Calculated properties

* 4H-SiC, platinum incorporated on the silicon sublattice, on the hexagonal site of Si, net spin 0 μB at charge +2 and 1 μB at charge +1: r2SCAN (remark: such barriers missed their lab check, and real ones can be far lower) classical barrier to hole trapping by the defect in charge state +1, from configuration-coordinate curves 0.01 eV, Marcus barrier height for hole trapping at the defect with charge +1 0.01 eV
* monoclinic HfO2 (space group P21/c), interstitial H next to interstitial N, net spin 1 μB at charge -1 and 0 μB at charge -2, in a metastable form at charge -2: HISS (remark: one charge is never the lowest (negative U); the same atoms are lower as another defect; the host also self-traps holes; from an extrapolated curve; such barriers missed their lab check, and real ones can be far lower) classical barrier to hole trapping by the defect in charge state -2, from configuration-coordinate curves 0.62 eV
* low quartz (SiO2), interstitial sodium, net spin 1 μB at charge 0 and 0 μB at charge -1, in a metastable form at charge 0: r2SCAN (remark: one charge is never the lowest (negative U); the carrier moves to other atoms on the way, and a lower barrier may exist; one vibration describes it poorly; such barriers missed their lab check, and real ones can be far lower) classical barrier to hole trapping by the defect in charge state -1, from configuration-coordinate curves 1.72 eV, Marcus barrier height for hole trapping at the defect with charge -1 0.50 eV
* diamond cubic Si (space group Fd-3m), interstitial Zn, net spin 0 μB at charge +2 and 1 μB at charge +1: r2SCAN (remark: such barriers missed their lab check, and real ones can be far lower) classical barrier to hole trapping by the defect in charge state +1, from configuration-coordinate curves 0.00 eV, Marcus barrier height for hole trapping at the defect with charge +1 0.00 eV